Simulation summary

- YTeH in P-6m2, uniaxial ε_[0001] = -3.6%, ε_⊥ = 0: SevenNet-0+D3(BJ) (machine-learned potential) energy relative to the unstrained cell 11.70 meV/atom, uniaxial stress, positive in tension -5.664 GPa
- rock-salt PbSe in Fm-3m, -1.2% biaxial strain in the (110) plane: DFT (LDA) energy relative to the unstrained cell 2.792 meV/atom, mean in-plane stress, positive in tension -1.376 GPa
- LaCu2BiO2Se2 in P4mm, ε_biax = +0.5% in the (100) plane: DFT (r2SCAN) energy relative to the unstrained cell 0.412 meV/atom, mean in-plane stress, positive in tension 0.734 GPa
- ordered In0.5Al0.25Ga0.25Se in P1, ε_biax = +0.8% in the (001) plane: DFT (r2SCAN) energy relative to the unstrained cell 0.493 meV/atom, mean in-plane stress, positive in tension 0.392 GPa
- Al2B4N3P3 in C222, +3% [100] uniaxial strain: PET-OMat-S (machine-learned potential) energy relative to the unstrained cell 9.064 meV/atom, uniaxial stress, positive in tension 9.601 GPa
- InGa3Te3Se in P3m1, -1.5% biaxial strain in the (0001) plane: PET-OMat-S+D3(BJ) (machine-learned potential) energy relative to the unstrained cell 3.595 meV/atom, mean in-plane stress, positive in tension -1.329 GPa
- As2SSe2 in R-3m, ε_biax = -1.5% in the (0001) plane: rVV10 energy relative to the unstrained cell 3.974 meV/atom, mean in-plane stress, positive in tension -1.854 GPa
- anatase titanium(IV) oxide, +0.8% [001] uniaxial strain: DFT (LDA) energy relative to the unstrained cell 0.230 meV/atom, uniaxial stress, positive in tension 0.832 GPa
- BaSr3SbBr5 in Imm2, -1.6% biaxial strain in the (010) plane: BEEF-vdW energy relative to the unstrained cell 3.033 meV/atom, mean in-plane stress, positive in tension -0.764 GPa
- cuprite (dicopper oxide), ε_biax = -1.5% in the (111) plane: DFT (r2SCAN) energy relative to the unstrained cell 0.633 meV/atom, mean in-plane stress, positive in tension -0.461 GPa
- BaB2HfO6 in R-3, -1% [11-20] uniaxial strain: DFT (r2SCAN) energy relative to the unstrained cell 0.723 meV/atom, uniaxial stress, positive in tension -1.778 GPa
- rutile germanium oxide in P42/mnm, +1.6% [110] uniaxial strain: DFT (r2SCAN) energy relative to the unstrained cell 3.045 meV/atom, uniaxial stress, positive in tension 6.959 GPa
- Fr2AgGaF6 in Fm-3m, ε_biax = -1.5% in the (111) plane: DFT (r2SCAN) energy relative to the unstrained cell 1.917 meV/atom, mean in-plane stress, positive in tension -1.175 GPa
- ordered Mg0.25Cd0.5Hg0.25S in I-42m, ε_biax = -0.5% in the (001) plane: DFT (r2SCAN) energy relative to the unstrained cell 0.183 meV/atom, mean in-plane stress, positive in tension -0.238 GPa
- chalcopyrite lithium indium ditelluride, ε_biax = +0.8% in the (110) plane: PET-OMat-S (machine-learned potential) energy relative to the unstrained cell 0.602 meV/atom, mean in-plane stress, positive in tension 0.329 GPa
- GeSi2 in P-3m1, ε_biax = +1.5% in the (0001) plane: DFT (r2SCAN) energy relative to the unstrained cell 6.062 meV/atom, mean in-plane stress, positive in tension 3.116 GPa
- BeZnS2 in P-4m2, ε_biax = -1.5% in the (001) plane: DFT (r2SCAN) energy relative to the unstrained cell 3.210 meV/atom, mean in-plane stress, positive in tension -2.034 GPa
- ordered CuGaS0.5Te1.5 in C2, shear strain of +5.4% between the [100] and [010] directions: r2SCAN+SOC energy relative to the unstrained cell 9.492 meV/atom, shear stress 2.257 GPa
- ZrTiSnSe6 in P3m1, +0.5% [0001] uniaxial strain: r2SCAN+D3(BJ) energy relative to the unstrained cell 0.060 meV/atom, uniaxial stress, positive in tension 0.165 GPa
- CsMgAgS2 in Cmme, ε_biax = +3% in the (010) plane: r2SCAN+D3(BJ)-ATM+SOC energy relative to the unstrained cell 7.525 meV/atom, mean in-plane stress, positive in tension 1.423 GPa
- Hf2GeS4Se2 in Cm, -0.5% [010] uniaxial strain: r2SCAN+rVV10 energy relative to the unstrained cell 0.247 meV/atom, uniaxial stress, positive in tension -0.676 GPa
- BiSeBr in P21/m, +3.38% shear strain between [010] and [100]: r2SCAN+D3(BJ) energy relative to the unstrained cell 0.795 meV/atom, shear stress 0.232 GPa
- SrCu2O2 in I41/amd, -2% uniaxial strain along [001]: r2SCAN+D4 energy relative to the unstrained cell 2.716 meV/atom, uniaxial stress, positive in tension -3.014 GPa
- Cu3Sc3SiSe8 in P-4, -3.6% biaxial strain in the (001) plane: DFT (r2SCAN) energy relative to the unstrained cell 6.510 meV/atom, mean in-plane stress, positive in tension -1.221 GPa